compound  system  method  remark  result
a-In-Zn-O (cation ratio In:Zn = 1:3)  In atom (bonded to 5 O; 3.42 Å from the defect) at an O vacancy (charge +2; the missing O was bonded to 2 In and 2 Zn; nearest metals Zn at 2.1 Å, Zn at 2.5 Å, In at 2.5 Å, Zn at 2.9 Å and In at 2.9 Å)  LAK on r²SCAN geometries  such values missed their lab check, which had only other elements; a learned potential made the glass; includes a lasting rearrangement of the glass; the sign means little, as η is near 1  ¹¹⁵In C_Q 214 MHz
amorphous Ga-Zn oxide (Ga:Zn = 1:2)  O atom (bonded to 3 Zn; 2.89 Å from the defect) at interstitial H (charge -1; as H on metal; nearest metals Zn at 1.6 Å, Zn at 1.7 Å, Zn at 2.9 Å, Zn at 3.1 Å and Ga at 3.2 Å)  LAK on r²SCAN geometries  such values missed their lab check; a learned potential made the glass; usually not the lowest form at this charge  ¹⁷O quadrupolar coupling constant C_Q 4.34 MHz